Computed values

formula & space group & method & theoretical smallest direct gap [eV] \\
\hline
CdZnIn₄Se₄S₄ & No. 216 & r2SCAN & 1.35 \\